Calculated properties

Compound	Space group	Case	Theory	Remark	Result
LiLuF4	I41/a	(101) surface	r2SCAN	-	surface energy 0.7 J/m2
NbRhP	Pnma	(210) surface	the study of adsorption in HSE06+D4 (starting from r²SCAN's structures)	-	adsorption energy of H by HSE06+D4 -0.87 eV; adsorption energy of CO by HSE06+D4 -1.92 eV; adsorption energy of H less that of CO by HSE06+D4 1.04 eV
(103)-oriented Zr2Cu2Si3 surface	P4/nmm	-	r2SCAN	-	work function 3.8 eV
(101)-oriented Cu2MgSnTe4 surface	I-42m	-	r²SCAN+rVV10	-	surface energy 0.5 J/m2
NaCl-type TbSe	-	-	r²SCAN+rVV10	-	formation energy -2.1 eV/atom
(001)-oriented triclinic Mn4Al11 surface	-	-	r2SCAN	on (001), next to Mn	barrier to splitting adsorbed H2 in r2SCAN 0.07 eV; transition-state energy for splitting H2 in r2SCAN -0.22 eV
Sr3SiO5	I4/mcm	(112) surface	r2SCAN	on (112), O next to Sr, H to O	energy of H2O's fragments side by side in r2SCAN -1.24 eV
Y4Te5S	C2/m	-	r²SCAN+rVV10	-	density 5.25 g/cm³; energy above competing phases 123 meV/atom; cohesive energy 4.98 eV/atom; states at Fermi level 0.09 per eV per atom